First-principles data

formula, case, method, remark, result
substitutional Mn at a lattice site 0.8 Å below the stepped Ru(10-15) surface, -, BEEF-vdW on rescaled rev-vdW-DF2 geometries, "the same calculation in rev-vdW-DF2 missed its lab check on pure metals; its moment differs between functionals, so its structure may too", "substitution energy (Mn taken from a free Mn atom, Ru returned to solid Ru) -3.65 eV; segregation energy (from the like site 3.9 Å deep, negative if this site is favored) -0.31 eV"
Si/Ti-terminated TiSi(210) with one Si atom 3.4 Å below the surface replaced by Ag, axes b < c < a, rev-vdW-DF2, this method missed its lab check on pure metals, "substitution energy (Ag taken from solid Ag, Si returned to solid Si) 2.55 eV; segregation energy (from the like site 5.0 Å deep, negative if this site is favored) 0.11 eV"
Ni/Si-terminated NiSi(010) with one Ni atom 3.3 Å below the surface replaced by Ga, axes b < a < c, rev-vdW-DF2, this method missed its lab check on pure metals, "substitution energy (Ga taken from gaseous GaH3 minus 3/2 H2, Ni returned to ferromagnetic solid Ni) 0.86 eV; segregation energy (from the like site 5.0 Å deep, negative if this site is favored) -0.09 eV"
substitutional Zr at a lattice site 1.7 Å below the ferromagnetic Ni(100) surface, -, rev-vdW-DF2, this method missed its lab check on pure metals, "substitution energy (Zr taken from solid Zr, Ni returned to ferromagnetic solid Ni) -1.15 eV; segregation energy (from the like site 5.2 Å deep, negative if this site is favored) -0.19 eV"
one rhodium atom incorporated at the ruthenium lattice site 2.2 Å below the ruthenium/silicon-terminated (110) surface of RuSi with the CsCl-type structure, -, BEEF-vdW on rescaled rev-vdW-DF2 geometries, the same calculation in rev-vdW-DF2 missed its lab check on pure metals, "substitution energy (Rh taken from solid Rh, Ru returned to solid Ru) -0.19 eV; segregation energy (from the like site 4.2 Å deep, negative if this site is favored) -0.16 eV"
one Sc atom filling a monovacancy 4.1 Å beneath the Cu(111) surface, -, RPBE on rescaled rev-vdW-DF2 geometries, the same calculation in rev-vdW-DF2 missed its lab check on pure metals, "substitution energy (Sc taken from solid Sc, Cu returned to solid Cu) -0.17 eV"
substitutional C on one Al site 2.9 Å below the Al-terminated NiAl(100) surface, -, RPBE on rescaled rev-vdW-DF2 geometries, "the same calculation in rev-vdW-DF2 missed its lab check on pure metals; the clean slab may be magnetic; metastable, as a structure with a displaced host atom lies lower", "substitution energy (C taken from gaseous CH4 minus 2 H2, Al returned to solid Al) 5.14 eV"
Mo/Si-terminated tetragonal MoSi2(110) with one Si atom 4.5 Å below the surface replaced by I, -, r²SCAN+rVV10 on rescaled rev-vdW-DF2 geometries, the same calculation in rev-vdW-DF2 missed its lab check on pure metals, "substitution energy (I taken from gaseous HI minus ½ H2, Si returned to solid Si) 4.88 eV"
Ni in place of one N atom 4.8 Å below the N-terminated ε-TaN(10-11) surface, -, BEEF-vdW on rescaled rev-vdW-DF2 geometries, the same calculation in rev-vdW-DF2 missed its lab check on pure metals, "substitution energy (Ni taken from ferromagnetic solid Ni, N returned to gaseous NH3 minus 3/2 H2) 5.37 eV"
substitutional Ir at the W site 1.2 Å below the Si-terminated (112) surface of tetragonal WSi2, -, BEEF-vdW on rescaled rev-vdW-DF2 geometries, the same calculation in rev-vdW-DF2 missed its lab check on pure metals, "substitution energy (Ir taken from solid Ir, W returned to solid W) -0.60 eV; segregation energy (from the like site 5.1 Å deep, negative if this site is favored) -0.70 eV"
"S_Co in CoAl(110) (Al/Co-terminated, site depth 0.2 Å)", S relaxes off the site, RPBE on rescaled rev-vdW-DF2 geometries, the same calculation in rev-vdW-DF2 missed its lab check on pure metals, "substitution energy (S taken from gaseous H2S minus H2, Co returned to ferromagnetic solid Co) -0.86 eV; segregation energy (from the like site 4.1 Å deep, negative if this site is favored) -4.00 eV"
Ti in place of one Si atom 0.3 Å below the Si-terminated C49-TiSi2(021) surface, axes a < c < b, rev-vdW-DF2, this method missed its lab check on pure metals; the real surface would probably be partly covered by its own adatoms, "substitution energy (Ti taken from solid Ti, Si returned to solid Si) 0.73 eV; segregation energy (from the like site 5.1 Å deep, negative if this site is favored) -0.49 eV"
one Ir atom filling a monovacancy 1.2 Å beneath the Rh(110) surface, -, RPBE on rescaled rev-vdW-DF2 geometries, the same calculation in rev-vdW-DF2 missed its lab check on pure metals, "substitution energy (Ir taken from solid Ir, Rh returned to solid Rh) -0.11 eV; segregation energy (from the like site 5.2 Å deep, negative if this site is favored) -0.05 eV"
substitutional Sb on the Mo site in amorphous MoN, mean over sites, r²SCAN, not checked against measurements; a learned potential made the glass, substitution energy (against bulk Sb and bulk Mo) 3.34 eV
substitutional Nb on one Si site 0.4 Å below the Si-terminated NbSi2(10-12) surface, -, rev-vdW-DF2, this method missed its lab check on pure metals, "substitution energy (Nb taken from solid Nb, Si returned to solid Si) 1.72 eV; segregation energy (from the like site 4.1 Å deep, negative if this site is favored) -0.14 eV"